Computed values

Calculations on TlCu2InCl6 (R-3) (at 4 GPa) with SCAN0 yield a theoretical band gap E_g of 4.23 eV.